Simulation summary

compound	case	theory	result
planar-constrained hexagonal h-AlN with 16.7% of the cations replaced by Gd	clamped to the wurtzite phase's (0001) plane at -3% biaxial strain, one quasi-random Al40Gd8N48 cell	r2SCAN+rVV10	average QTAIM atomic charge of Al 2.48 e; average QTAIM atomic charge of Gd 1.92 e; average QTAIM atomic charge of N -2.38 e
cation-codoped polar orthorhombic Hf0.5Zr0.5O2 containing Al (6.25% of cation sites) and Ta (6.25% of cation sites)	(001) film at -2% biaxial strain, one quasi-random Hf14Zr14Al2Ta2O64 cell	r2SCAN+rVV10	average QTAIM atomic charge of Al 2.60 e; average QTAIM atomic charge of Hf 2.72 e; average QTAIM atomic charge of Zr 2.69 e; average QTAIM atomic charge of Ta 3.04 e; average QTAIM atomic charge of O -1.36 e
Al0.67Sc0.33N in the flat-layer P6_3/mmc-type hexagonal structure (planarity imposed), with Zn on 4.17% and Ti on 4.17% of cation sites	stress-free, one quasi-random Al28Sc16Ti2Zn2N48 cell	r2SCAN+rVV10	average QTAIM atomic charge of Al 2.51 e; average QTAIM atomic charge of Sc 1.88 e; average QTAIM atomic charge of Ti 2.07 e; average QTAIM atomic charge of Zn 1.09 e; average QTAIM atomic charge of N -2.22 e
rock salt Al0.83Sc0.17N with In on 4.17% of the cation sites	stress-free, one quasi-random Al38Sc8In2N48 cell	r2SCAN+rVV10	average QTAIM atomic charge of Al 2.53 e; average QTAIM atomic charge of Sc 1.90 e; average QTAIM atomic charge of In 1.72 e; average QTAIM atomic charge of N -2.39 e